Calculated properties

According to r2SCAN, NdP$_{3}$O$_{9}$·3H$_{2}$O in P$\bar{6}$, no. 174 has a strongest Raman line of 63 cm-1, a strongest Raman line percent of area of 14, a strongest Raman line efficiency of 42 ×10⁻⁹ per cm per sr, a total Raman efficiency of 310 ×10⁻⁹ per cm per sr and a mean electronic permittivity of 2.52.